delafossite ScCuO2 (space group R-3m) by DFT (r2SCAN) → lowest zone-centre optic mode frequency (negative when imaginary) 133.3 cm⁻¹, average lattice thermal conductivity at 300 K 25.59 W m-1 K-1, in-plane (⊥ c) lattice thermal conductivity at 300 K 21.82 W m-1 K-1, lattice thermal conductivity parallel to c (300 K) 33.13 W m-1 K-1, orientation-averaged phonon thermal conductivity at 300 K for isotopically pure material 26.23 W m-1 K-1
CrFe2I6 (space group C2/m) by r²SCAN+rVV10 → lowest zone-centre optic mode frequency (negative when imaginary) 29.48 cm⁻¹
Hf4IrAu (space group P4/mmm), +3% uniaxial strain along [001], other dimensions held by hybrid DFT (HSE06) → lowest zone-centre optic mode frequency (negative when imaginary) 60.22 cm⁻¹
cubic Cu4NbZn (space group F-43m, No. 216) by PET-OMat-S (machine-learned potential) → lowest zone-centre optic mode frequency (negative when imaginary) 71.37 cm⁻¹
hexagonal BaCdOPo (space group P63mc, No. 186) by DFT-PBEsol → lowest zone-centre optic mode frequency (negative when imaginary) 29.29 cm⁻¹
monoclinic F8SiSr2 (space group C2/m, No. 12), +1% uniaxial strain along [001] by hybrid DFT (HSE06) → lowest zone-centre optic mode frequency (negative when imaginary) 80.85 cm⁻¹
MgCu2SiSeTe3 (space group Cm) by hybrid DFT (HSE06) → lowest zone-centre optic mode frequency (negative when imaginary) 52.45 cm⁻¹
K2LiAlH6 (space group Fm-3m), +1.6% biaxial strain in the (001) plane, other dimensions held by DFT (r2SCAN) → lowest zone-centre optic mode frequency (negative when imaginary) 146.1 cm⁻¹, mean high-frequency relative permittivity 3.235, directionally averaged long-wavelength refractive index 1.798, Δn (n_e − n_o) -0.007
Nb6MoPt (space group Pm-3) by PET-OMat-S (machine-learned potential) → lowest zone-centre optic mode frequency (negative when imaginary) 107.6 cm⁻¹
ZnCN2 (space group I-42d) by DFT-PBEsol → lowest zone-centre optic mode frequency (negative when imaginary) 56.09 cm⁻¹, mean high-frequency relative permittivity 3.704, directionally averaged long-wavelength refractive index 1.925, Δn (n_e − n_o) 0.482
monoclinic F2NbO8TaZr2 (space group P2, No. 3), +2.25% biaxial strain in the (001) plane by DFT (r2SCAN) → lowest zone-centre optic mode frequency (negative when imaginary) 100.5 cm⁻¹
rhombohedral As2B5Bi2Sb (space group R3m, No. 160), +2% biaxial strain in the (0001) plane, other dimensions held by DFT (r2SCAN) → lowest zone-centre optic mode frequency (negative when imaginary) 51.41 cm⁻¹
Rb2CdF6 (space group Fm-3m) by DFT (r2SCAN) → lowest zone-centre optic mode frequency (negative when imaginary) 79.20 cm⁻¹
tetragonal NbTaW6 (space group P4/mmm, No. 123) by DFT-PBEsol → lowest zone-centre optic mode frequency (negative when imaginary) 130.3 cm⁻¹, phonon resistivity ρ_ph perpendicular to c at T = 300 K 4.954 uOhm cm, phonon-limited electrical resistivity ρ_c at 300 K 4.826 uOhm cm, electron-phonon mass enhancement parameter λ 0.215, electron mean free path at 300 K 20.14 nm
Ag2CdSiSe3Te (space group Cm), -1.5% biaxial strain in the (100) plane by PET-OMAD-S (machine-learned potential) → lowest zone-centre optic mode frequency (negative when imaginary) 27.72 cm⁻¹
trigonal Hf3PtSe8 (space group P-3m1, No. 164), +0.8% biaxial strain in the (0001) plane by r²SCAN+D3(BJ) → lowest zone-centre optic mode frequency (negative when imaginary) 15.20 cm⁻¹